DFT results

monoclinic benzene (C6H6), +3% biaxial strain parallel to (001), zero out-of-plane strain by mTASK (remark: doubtful) -> electron effective mass 2.51 mₑ
lanthanum tantalate (I41/a), external pressure of 20 GPa by TASK -> electron effective mass 1.88 mₑ
strontium stannate (Imma), under uniaxial strain of +2.4% in the [010] direction by GLLB-SC -> electron effective mass 0.34 mₑ
SrMgYTaO6 (F-43m), in the unit cell of BaMgYTaO6 by HSE06 -> electron effective mass 1.00 mₑ
cadmium zinc sulfide (CdZn5S6) (R3), under uniaxial strain of +3% in the [11-20] direction by WC -> electron effective mass 0.16 mₑ
Cs2SiS3 (C2/m), under uniaxial strain of +2% in the [100] direction by HSE06 -> electron effective mass 1.30 mₑ
HfRe2S3Se2Te (Cm), under biaxial strain of -1.6% in the (001) plane by r²SCAN+rVV10 (remark: doubtful) -> electron effective mass 1.29 mₑ
C2F6Hg2O6S2 (P-1), at 1.5 GPa by r²SCAN+D3(BJ) (remark: doubtful) -> electron effective mass 6.38 mₑ
CdHg2Zn2Te5 (R3m) by HSE06 -> electron effective mass 0.06 mₑ
kyanite (Al2SiO5) (P-1), -1.5% uniaxial strain along [010] by PBEsol -> electron effective mass 0.41 mₑ
Mg2CdHgTe4 (I-4), +3% biaxial strain in the (001) plane by r2SCAN -> electron effective mass 0.14 mₑ
SrAuTeF (P4/nmm) by r2SCAN -> electron effective mass 0.23 mₑ
CaPbC2O6 (R-3) by SCAN (remark: doubtful) -> electron effective mass 1.26 mₑ
thallium gallium fluoride (TlGaF6) (R-3), under biaxial strain of +1.5% in the (0001) plane by r2SCAN -> electron effective mass 0.57 mₑ
MgCd3Se2Te2 (Cmm2) by PBEsol -> electron effective mass 0.09 mₑ
CH8N4O4Te (P-1), under biaxial strain of -2% in the (100) plane by r²SCAN+rVV10 -> electron effective mass 0.92 mₑ